DFT results

## uncovered (111) face of rhodium, I atom (bonded to 3 Rh of the surface) of reacted TiI4 (split into I3Ti (on Rh) and I (on Rh)), adsorbed at an areal density of 1.01/nm²
r2SCAN+rVV10 results
remark: other products may be lower
shortest bond length I-Rh (to the surface): 2.64 Å
longest bond length I-Rh (to the surface): 2.69 Å
height above the adsorbate-free surface's top heavy atom: 2.2 Å